r2SCAN+rVV10 run on Li1 Pa1 S4 Tl2 in P2/m finished: bulk modulus divided by modulus of rigidity = 1.92, longitudinal speed of sound = 3.34 km/s, transverse speed of sound = 1.85 km/s, average sound velocity = 2.06 km/s, Debye temperature (Θ_D) = 211 K, lower limit of lattice thermal conductivity = 0.46 W/mK
r²SCAN run on La3 Rh3 Zn1 in Cmcm (remark: metallic, and in good metals electrons carry most of the heat) finished: bulk modulus divided by modulus of rigidity = 7.25, longitudinal speed of sound = 3.49 km/s, transverse speed of sound = 1.19 km/s, average sound velocity = 1.36 km/s, Debye temperature (Θ_D) = 143 K, lower limit of lattice thermal conductivity = 0.41 W/mK
r²SCAN run on RhIr2Sn4 in R-3m (remark: metallic, and in good metals electrons carry most of the heat) finished: bulk modulus divided by modulus of rigidity = 2.77, longitudinal speed of sound = 4.35 km/s, transverse speed of sound = 2.15 km/s, average sound velocity = 2.41 km/s, Debye temperature (Θ_D) = 263 K, lower limit of lattice thermal conductivity = 0.65 W/mK
r²SCAN run on Nb2 Rh1 Ti2 in I4/mmm (remark: metallic, and in good metals electrons carry most of the heat) finished: bulk modulus divided by modulus of rigidity = 3.09, longitudinal speed of sound = 5.58 km/s, transverse speed of sound = 2.65 km/s, average sound velocity = 2.98 km/s, Debye temperature (Θ_D) = 350 K, lower limit of lattice thermal conductivity = 0.94 W/mK
r²SCAN run on MgAl2O4 spinel in Fd-3m finished: bulk modulus divided by modulus of rigidity = 1.88, longitudinal speed of sound = 9.79 km/s, transverse speed of sound = 5.47 km/s, average sound velocity = 6.08 km/s, Debye temperature (Θ_D) = 857 K, lower limit of lattice thermal conductivity = 2.6 W/mK; vs lab value: longitudinal speed of sound 9.95 km/s (spinel), transverse speed of sound 5.5 km/s (300 K, isotropic average from single-crystal moduli), Debye temperature 879 K (spinel, 298 K, from elastic constants, from room-temperature elastic data)
r2SCAN+rVV10 run on Cu1 Sc1 Te2 in R3m finished: bulk modulus divided by modulus of rigidity = 2.45, longitudinal speed of sound = 4.08 km/s, transverse speed of sound = 2.10 km/s, average sound velocity = 2.35 km/s, Debye temperature (Θ_D) = 236 K, lower limit of lattice thermal conductivity = 0.53 W/mK
r²SCAN run on Co1 Cr1 Ru1 Si1 in F-43m (remark: metallic, and in good metals electrons carry most of the heat) finished: bulk modulus divided by modulus of rigidity = 2.78, longitudinal speed of sound = 6.65 km/s, transverse speed of sound = 3.28 km/s, average sound velocity = 3.68 km/s, Debye temperature (Θ_D) = 480 K, lower limit of lattice thermal conductivity = 1.4 W/mK
r²SCAN run on Ga1 Ru5 Sc4 in P4/mmm (remark: metallic, and in good metals electrons carry most of the heat) finished: bulk modulus divided by modulus of rigidity = 2.38, longitudinal speed of sound = 5.62 km/s, transverse speed of sound = 2.92 km/s, average sound velocity = 3.26 km/s, Debye temperature (Θ_D) = 388 K, lower limit of lattice thermal conductivity = 1.0 W/mK